K2CeNpTe4 (space group P2/m); HSE06 hybrid DFT; calculated band-gap energy: 1.94 eV
C12H16ClN3O2S (space group P-1); HSE06 hybrid DFT; calculated band-gap energy: 4.22 eV
Bi<sub>2</sub>Te<sub>2</sub>O<sub>7</sub> (space group C2/m, #12); GW (G0W0@r²SCAN); calculated band-gap energy: 4.14 eV
Pd<sub>3</sub>Au<sub>7</sub> (space group C2/m, #12); r2SCAN meta-GGA; calculated band-gap energy: 0.00 eV
C<sub>4</sub>H<sub>6</sub>Ag<sub>2</sub>F<sub>6</sub>O<sub>7</sub>S<sub>2</sub> (space group P-1, #2); HSE06 hybrid DFT; calculated band-gap energy: 4.76 eV
C28H34Cl4Cu2N4O2 (space group P1); HSE06 hybrid DFT; calculated band-gap energy: 2.86 eV
NiPd<sub>5</sub> (space group P4/mmm, #123); r2SCAN meta-GGA; calculated band-gap energy: 0.00 eV
YCuMnTe<sub>3</sub> (space group Cmcm, #63); HSE06 hybrid DFT; calculated band-gap energy: 0.78 eV